Calculations on Li on Zn's site next to a vacancy of O in InGaZnO4 (space group P2/m) (with its cations ordered, on the O site with 3 In + 1 Zn neighbours at a mean 2.12 Å, net spin 1 μB at charge 0 and 0 μB at charge -1) with DD-r2SCAN (remark: one charge is never the lowest (negative U); such values missed their lab check) yield a relaxation energy (charge 0, from the geometry of charge -1) of 1.04 eV, a Huang Rhys factor (charge 0, from the geometry of charge -1) of 41, an effective phonon energy (charge 0, along the 0/-1 configuration coordinate) of 21 meV, a relaxation energy (charge -1, from the geometry of charge 0) of 0.85 eV, a Huang Rhys factor (charge -1, from the geometry of charge 0) of 31 and an effective phonon energy (charge -1, along the 0/-1 configuration coordinate) of 22 meV.
With HISS, we obtain for a pair made of substitutional Zn and Li in an interstitial position in c-silicon (total spin moment of 1 μB in the 0 charge state and 0 μB in the -1 charge state) (remark: such values missed their lab check) a relaxation energy (charge 0, from the geometry of charge -1) of 0.15 eV, a Huang Rhys factor (charge 0, from the geometry of charge -1) of 6.3, an effective phonon energy (charge 0, along the 0/-1 configuration coordinate) of 23 meV, a relaxation energy (charge -1, from the geometry of charge 0) of 0.21 eV, a Huang Rhys factor (charge -1, from the geometry of charge 0) of 7.1 and an effective phonon energy (charge -1, along the 0/-1 configuration coordinate) of 30 meV.
Calculations on interstitial H next to interstitial N in monoclinic HfO2 (space group P21/c) (net spin 0 μB at charge 0 and 1 μB at charge -1) with HISS (remark: a lower electronic state was found; one charge is never the lowest (negative U); from an extrapolated curve; such values missed their lab check) yield a relaxation energy (charge -1, from the geometry of charge 0) of 3.96 eV and a Huang Rhys factor (charge -1, from the geometry of charge 0) of 100.
With HSE06, we obtain for an Os substitutional on Si in β-silicon nitride (total spin moment of 1 μB in the -3 charge state and 2 μB in the -4 charge state) (remark: one charge is never the lowest (negative U); the spin is unsure; an unsure charge correction; such values missed their lab check) a relaxation energy (charge -3, from the geometry of charge -4) of 0.96 eV, a Huang Rhys factor (charge -3, from the geometry of charge -4) of 19, an effective phonon energy (charge -3, along the -3/-4 configuration coordinate) of 44 meV, a relaxation energy (charge -4, from the geometry of charge -3) of 1.03 eV, a Huang Rhys factor (charge -4, from the geometry of charge -3) of 19 and an effective phonon energy (charge -4, along the -3/-4 configuration coordinate) of 48 meV.
With r2SCAN, we obtain for As on Si's site next to interstitial H in alpha-quartz SiO2 (space group P3221) (net spin 1 μB at charge -1 and 0 μB at charge -2, in a metastable form at charge -2) (remark: it has rearranged away from the named sites; one charge is never the lowest (negative U); the pair isn't bound at some charges; one charge would lose its carrier to a band; such values missed their lab check) a relaxation energy (charge -1, from the geometry of charge -2) of 1.81 eV and a relaxation energy (charge -2, from the geometry of charge -1) of 1.20 eV.
With DD-r2SCAN, we obtain for a vacancy of Ga in β-Ga2O3 (space group C2/m) (on the Ga site with 4 O neighbours at a mean 1.84 Å, net spin 2 μB at charge -1 and 1 μB at charge -2, in a metastable form at charge -2) (remark: one charge is never the lowest (negative U); such values missed their lab check) a relaxation energy (charge -1, from the geometry of charge -2) of 1.35 eV, a Huang Rhys factor (charge -1, from the geometry of charge -2) of 33, an effective phonon energy (charge -1, along the -1/-2 configuration coordinate) of 37 meV, a relaxation energy (charge -2, from the geometry of charge -1) of 1.38 eV, a Huang Rhys factor (charge -2, from the geometry of charge -1) of 31 and an effective phonon energy (charge -2, along the -1/-2 configuration coordinate) of 40 meV.
With HSE06, we obtain for a Ru substitutional on Al in alpha-alumina (total spin moment of 3 μB in the +2 charge state and 2 μB in the +1 charge state) (remark: such values missed their lab check) a relaxation energy (charge +2, from the geometry of charge +1) of 0.99 eV, a Huang Rhys factor (charge +2, from the geometry of charge +1) of 11, an effective phonon energy (charge +2, along the +2/+1 configuration coordinate) of 77 meV, a relaxation energy (charge +1, from the geometry of charge +2) of 1.02 eV, a Huang Rhys factor (charge +1, from the geometry of charge +2) of 12 and an effective phonon energy (charge +1, along the +2/+1 configuration coordinate) of 78 meV.
With HISS, we obtain for vanadium (V, which isn't a vacancy) on Si's site in 4H-SiC (space group P63mc) (on the quasi-cubic site of Si, net spin 0 μB at charge +1 and 1 μB at charge 0) (remark: such values missed their lab check) a relaxation energy (charge +1, from the geometry of charge 0) of 0.39 eV, a Huang Rhys factor (charge +1, from the geometry of charge 0) of 4.4, an effective phonon energy (charge +1, along the +1/0 configuration coordinate) of 82 meV, a relaxation energy (charge 0, from the geometry of charge +1) of 0.40 eV, a Huang Rhys factor (charge 0, from the geometry of charge +1) of 4.6 and an effective phonon energy (charge 0, along the +1/0 configuration coordinate) of 81 meV.
Calculations on a pair made of a Si substitutional on Ga and an As vacancy defect in zinc-blende gallium arsenide (net spin moment: 0 μB for charge +2, 1 μB for charge +1, metastable defect configuration for charge +2) with DD-r2SCAN (remark: one charge is never the lowest (negative U); the pair isn't bound at some charges; such values missed their lab check) yield a relaxation energy (charge +2, from the geometry of charge +1) of 0.89 eV and a relaxation energy (charge +1, from the geometry of charge +2) of 0.35 eV.
Calculations on a Cr substitutional on Zr in monoclinic zirconia (total spin moment of 0 μB in the +2 charge state and 1 μB in the +1 charge state) with r2SCAN (remark: the same atoms are lower as another defect; the spin is unsure; a lower electronic state was found; such values missed their lab check) yield a relaxation energy (charge +2, from the geometry of charge +1) of 0.90 eV, a Huang Rhys factor (charge +2, from the geometry of charge +1) of 20, an effective phonon energy (charge +2, along the +2/+1 configuration coordinate) of 38 meV, a relaxation energy (charge +1, from the geometry of charge +2) of 1.03 eV, a Huang Rhys factor (charge +1, from the geometry of charge +2) of 29 and an effective phonon energy (charge +1, along the +2/+1 configuration coordinate) of 29 meV.
With DD-r2SCAN, we obtain for an O vacancy defect in hexagonal lanthanum oxide (space group No. 164) (O sublattice position coordinated by 4 La atoms, mean separation 2.39 Å, total spin magnetization 0 μB (charge state +2), 1 μB (charge state +1), metastable state of the +1 defect) (remark: such values missed their lab check) a relaxation energy (charge +2, from the geometry of charge +1) of 1.10 eV, a Huang Rhys factor (charge +2, from the geometry of charge +1) of 40, an effective phonon energy (charge +2, along the +2/+1 configuration coordinate) of 22 meV, a relaxation energy (charge +1, from the geometry of charge +2) of 1.17 eV, a Huang Rhys factor (charge +1, from the geometry of charge +2) of 42 and an effective phonon energy (charge +1, along the +2/+1 configuration coordinate) of 23 meV.
With HSE06, we obtain for N on Ga's site in wurtzite GaN (space group P63mc) (net spin 1 μB at charge +1 and 0 μB at charge 0) (remark: such values missed their lab check) a relaxation energy (charge +1, from the geometry of charge 0) of 0.67 eV, a Huang Rhys factor (charge +1, from the geometry of charge 0) of 16, an effective phonon energy (charge +1, along the +1/0 configuration coordinate) of 37 meV, a relaxation energy (charge 0, from the geometry of charge +1) of 0.60 eV, a Huang Rhys factor (charge 0, from the geometry of charge +1) of 16 and an effective phonon energy (charge 0, along the +1/0 configuration coordinate) of 31 meV.
Calculations on a vacancy of In in zinc-blende InP (space group F-43m) (net spin 2 μB at charge -1 and 1 μB at charge -2) with HISS (remark: the same atoms are lower as another defect; the spin is unsure; such values missed their lab check) yield a relaxation energy (charge -1, from the geometry of charge -2) of 0.38 eV, a Huang Rhys factor (charge -1, from the geometry of charge -2) of 29, an effective phonon energy (charge -1, along the -1/-2 configuration coordinate) of 13 meV, a relaxation energy (charge -2, from the geometry of charge -1) of 0.49 eV, a Huang Rhys factor (charge -2, from the geometry of charge -1) of 35 and an effective phonon energy (charge -2, along the -1/-2 configuration coordinate) of 13 meV.
With DD-r2SCAN, we obtain for Ru on C's site in C (space group Fd-3m) (net spin 0 μB at charge 0 and 1 μB at charge -1) (remark: such values missed their lab check) a relaxation energy (charge 0, from the geometry of charge -1) of 0.36 eV, a Huang Rhys factor (charge 0, from the geometry of charge -1) of 10, an effective phonon energy (charge 0, along the 0/-1 configuration coordinate) of 36 meV, a relaxation energy (charge -1, from the geometry of charge 0) of 0.29 eV, a Huang Rhys factor (charge -1, from the geometry of charge 0) of 8.9 and an effective phonon energy (charge -1, along the 0/-1 configuration coordinate) of 32 meV.